crystalline W<sub>3</sub>TaN<sub>4</sub>/a-HfO<sub>2</sub> interface, with 4.5 interfacial O atoms per nm²
functional: r2SCAN
remark: a learned potential made the glass; this method failed its lab check
Φ<sub>m</sub>,eff: 4.742 eV

MoZn on amorphous HfSiO4
functional: r2SCAN
remark: a learned potential made the glass; this method failed a lab check: effective work function on HfO₂
Φ<sub>m</sub>,eff: 4.177 eV

crystalline NbYC2 on amorphous Al2O3 with 4.5 O/nm² between them
functional: r2SCAN
remark: a learned potential made the glass; this method failed its lab check
Φ<sub>m</sub>,eff: 3.672 eV

W3Nb on amorphous HfO2
functional: r2SCAN
remark: a learned potential made the glass; this method failed a lab check: effective work function on HfO₂
Φ<sub>m</sub>,eff: 3.776 eV

AuTa/a-SiO<sub>2</sub> interface
functional: r2SCAN
remark: a learned potential made the glass
Φ<sub>m</sub>,eff: 4.306 eV
work function of the separated electrode: 4.415 eV
unrelaxed W<sub>ad</sub>: 0.355 J m-2

largely disordered MoPb/a-Al<sub>2</sub>O<sub>3</sub> interface, with 2 interfacial O atoms per nm²
functional: r2SCAN
remark: a learned potential made the glass; this method failed its lab check
Φ<sub>m</sub>,eff: 4.354 eV

crystalline V<sub>3</sub>NbN<sub>4</sub>/a-ZrO<sub>2</sub> interface
functional: r2SCAN
remark: a learned potential made the glass; this method failed its lab check
Φ<sub>m</sub>,eff: 3.689 eV

largely disordered Ru3Ca on amorphous ZrO2 with 2 O/nm² between them
functional: r2SCAN
remark: a learned potential made the glass; this method failed its lab check
Φ<sub>m</sub>,eff: 3.859 eV

crystalline HfWN<sub>2</sub>/a-Al<sub>2</sub>O<sub>3</sub> interface
functional: r2SCAN
remark: a learned potential made the glass; this method failed its lab check
Φ<sub>m</sub>,eff: 4.720 eV

largely disordered AlBe/a-ZrO<sub>2</sub> interface, with 2 interfacial O atoms per nm²
functional: r2SCAN
remark: a learned potential made the glass; this method failed its lab check
Φ<sub>m</sub>,eff: 3.418 eV

crystalline TiZrC<sub>2</sub>/a-ZrO<sub>2</sub> interface
functional: r2SCAN
remark: a learned potential made the glass; this method failed its lab check
Φ<sub>m</sub>,eff: 4.570 eV

largely disordered BaTa/a-Al<sub>2</sub>O<sub>3</sub> interface, with 2 interfacial O atoms per nm²
functional: r2SCAN
remark: a learned potential made the glass; this method failed its lab check
Φ<sub>m</sub>,eff: 3.165 eV

crystalline Ni<sub>3</sub>Nb/a-Al<sub>2</sub>O<sub>3</sub> interface, with 4.5 interfacial O atoms per nm²
functional: r2SCAN
remark: a learned potential made the glass; this method failed its lab check
Φ<sub>m</sub>,eff: 4.653 eV

PtTl/a-Al<sub>2</sub>O<sub>3</sub> interface
functional: r2SCAN
remark: a learned potential made the glass; this method failed a lab check: effective work function on HfO₂
Φ<sub>m</sub>,eff: 4.223 eV

La<sub>3</sub>Nb/a-SiO<sub>2</sub> interface
functional: r2SCAN
remark: a learned potential made the glass
Φ<sub>m</sub>,eff: 3.089 eV
work function of the separated electrode: 2.661 eV

CdHf/a-HfSiO<sub>4</sub> interface
functional: r2SCAN
remark: a learned potential made the glass; this method failed a lab check: effective work function on HfO₂
Φ<sub>m</sub>,eff: 3.798 eV

GaW on amorphous ZrO2
functional: r2SCAN
remark: a learned potential made the glass; this method failed a lab check: effective work function on HfO₂
Φ<sub>m</sub>,eff: 4.022 eV

CaMg on amorphous HfO2
functional: r2SCAN
remark: a learned potential made the glass; this method failed a lab check: effective work function on HfO₂
Φ<sub>m</sub>,eff: 3.295 eV

crystalline Ti<sub>3</sub>HfC<sub>4</sub>/a-Al<sub>2</sub>O<sub>3</sub> interface, with 4.5 interfacial O atoms per nm²
functional: r2SCAN
remark: a learned potential made the glass; this method failed its lab check
Φ<sub>m</sub>,eff: 3.849 eV

crystalline TiZrN<sub>2</sub>/a-Al<sub>2</sub>O<sub>3</sub> interface, with 2 interfacial O atoms per nm²
functional: r2SCAN
remark: a learned potential made the glass; this method failed its lab check
Φ<sub>m</sub>,eff: 4.303 eV

IrNi on amorphous HfSiO4
functional: r2SCAN
remark: a learned potential made the glass; this method failed a lab check: effective work function on HfO₂
Φ<sub>m</sub>,eff: 4.916 eV

crystalline Os<sub>3</sub>V/a-ZrO<sub>2</sub> interface, with 7 interfacial O atoms per nm²
functional: r2SCAN
remark: a learned potential made the glass; this method failed its lab check
Φ<sub>m</sub>,eff: 5.059 eV

Nb<sub>3</sub>Ag/a-HfO<sub>2</sub> interface
functional: r2SCAN
remark: a learned potential made the glass; this method failed a lab check: effective work function on HfO₂
Φ<sub>m</sub>,eff: 3.774 eV

crystalline TaTiC<sub>2</sub>/a-HfSiO<sub>4</sub> interface, with 7 interfacial O atoms per nm²
functional: r2SCAN
remark: a learned potential made the glass; this method failed its lab check
Φ<sub>m</sub>,eff: 3.976 eV

crystalline Pt<sub>3</sub>Nb/a-ZrO<sub>2</sub> interface, with 7 interfacial O atoms per nm²
functional: r2SCAN
remark: a learned potential made the glass; this method failed its lab check
Φ<sub>m</sub>,eff: 5.176 eV

crystalline V<sub>3</sub>Nb/a-Al<sub>2</sub>O<sub>3</sub> interface
functional: r2SCAN
remark: a learned potential made the glass; this method failed its lab check
Φ<sub>m</sub>,eff: 3.925 eV

V3W on amorphous HfO2
functional: r2SCAN
remark: a learned potential made the glass; this method failed a lab check: effective work function on HfO₂
Φ<sub>m</sub>,eff: 3.695 eV

MoZn on amorphous SiO2
functional: r2SCAN
remark: a learned potential made the glass
Φ<sub>m</sub>,eff: 4.011 eV
work function of the separated electrode: 4.114 eV
unrelaxed W<sub>ad</sub>: 0.552 J m-2

crystalline ScTaN2 on amorphous HfO2
functional: r2SCAN
remark: a learned potential made the glass; this method failed its lab check
Φ<sub>m</sub>,eff: 3.429 eV

Sn<sub>3</sub>Y/a-ZrO<sub>2</sub> interface
functional: r2SCAN
remark: a learned potential made the glass; this method failed a lab check: effective work function on HfO₂
Φ<sub>m</sub>,eff: 3.758 eV

crystalline Nb3MoC4 on amorphous HfO2 with 7 O/nm² between them
functional: r2SCAN
remark: a learned potential made the glass; this method failed its lab check
Φ<sub>m</sub>,eff: 4.571 eV

largely disordered IrSc on amorphous Al2O3 with 7 O/nm² between them
functional: r2SCAN
remark: a learned potential made the glass; this method failed its lab check
Φ<sub>m</sub>,eff: 3.787 eV